With r2SCAN+rVV10, we obtain for a neutral Te-site vacancy (V_Te) in AgAlSnTe4 (space group No. 82) (Te-rich growth conditions) a defect formation enthalpy ΔHf of 1.8 eV. Calculations on BiNiVO5 (space group P-1) with r2SCAN+U yield a maximum local magnetic moment of 1.70 μB, a μ0M of 0.00 T and an energy of the lowest non-ferromagnetic order relative to the ferromagnetic state of -1 meV per magnetic atom. With r²SCAN, we obtain for W15Mo16Mn (space group No. 216) (remark: the magnetic order is undecided) a maximum local magnetic moment of 3.32 μB, a μ0M of 0.07 T and a modulus of the electron spin polarization P(EF) of 17 %. Calculations on Sr2Ge2Bi (space group No. 127) with r²SCAN yield a magnetization M of 0.0 μB per atom. With HSE, we obtain for Tl2Zn3F8 (space group No. 166) a calculated energy band gap of 4.9 eV. With r2SCAN+rVV10, we obtain for CeAl2Ge2 (space group No. 164) a heat of formation of -0.5 eV/atom. Calculations on Zr36Ge17SbN18 (space group No. 187) with r²SCAN yield a magnetization M of 0.0 μB per atom. With r2SCAN+rVV10, we obtain for the CaCdSeS(0001) surface (space group No. 156) (remark: may be polar) a specific surface energy of 0.4 J/m². Calculations on the perovskite-type DyRh3B(1 0 0) surface (slab: large) with r²SCAN yield a DFT-r2SCAN H2O adsorption energy of -0.71 eV, a DFT-r2SCAN NH3 adsorption energy of -0.93 eV and a H2O adsorption energy minus NH3 adsorption energy with the r2SCAN meta-GGA functional of 0.22 eV. Calculations on the antiperovskite Ce3AlN(1 1 1) surface with r²SCAN yield a work function φ of 3.2 eV. Calculations on Ta4MoC4 (space group No. 87) with GGA-PBEsol yield a magnetization M of 0.0 μB per atom. With r2SCAN+U, we obtain for BiNiO(AsO4) (space group P21/c) a ρ_calc of 6.49 g/cm3 and an energy relative to competing phases of 19 meV atom⁻¹.